{"formula": "the reaction CH2CH* → C2H2* + H* on Si/Ti-terminated Ti5Si3(0001)", "xc": "rev-vdW-DF2", "remark": "not checked against measurements; the program warned about an electronic state", "ΔE of reaction with adsorbates at infinite separation [eV]": -1.89}